Computed values

According to r²SCAN+rVV10, Ca2Pt2Sn [C2/c] has a magnetic moment of 0.0 μ_B/atom. According to r²SCAN, MgGa₂SiN₄ [I4̄2m] has a magnetic moment of 0.0 μ_B/atom. At the r²SCAN level, Ni₃AlO₆ [P3̄m1] (remark: the magnetic order is undecided) shows a magnetic moment of 0.2 μ_B/atom. At the PBEsol level, SrIn₃ [P6₃/mmc] shows a magnetic moment of 0.0 μ_B/atom. According to r²SCAN, cation-ordered wurtzite Zn₃WN₄ has a magnetic moment of 0.0 μ_B/atom. At the r²SCAN level, RuRh [Pmma] shows a magnetic moment of 0.0 μ_B/atom. At the r²SCAN+rVV10 level, LaCu₃Ge [Cmcm] shows a magnetic moment of 0.0 μ_B/atom. According to r²SCAN, antiperovskite Yb₃SnO [Pm3̄m] has a magnetic moment of 0.0 μ_B/atom. At the r²SCANh level, Bi17In6SbO36 [P1] shows a magnetic moment of 0.0 μ_B/atom. At the HSEsol level, Y₇In₈GaTe₁₆ [R3̄m] shows a magnetic moment of 0.0 μ_B/atom. According to r²SCAN, FePt2Cu [I4/mmm] has a magnetic moment of 1.0 μ_B/atom. At the r²SCAN+rVV10 level, Sn2GeF8 [C2/m] shows a magnetic moment of 0.0 μ_B/atom. According to r²SCAN, Cr₂P₅O₁₆ [P2/c] (remark: the magnetic order is undecided) has a magnetic moment of 0.2 μ_B/atom. At the PBEsol level, VNi₄₇Ge₁₆ [I4/mmm] shows a magnetic moment of 0.0 μ_B/atom. According to r²SCAN+rVV10, BaZn₂Si₂O₇ [Cmcm] has a magnetic moment of 0.0 μ_B/atom. At the r²SCAN level, Dy₃Ag₃As₄ [I4̄3d] (remark: 4f moments left out) shows a magnetic moment of 0.0 μ_B/atom.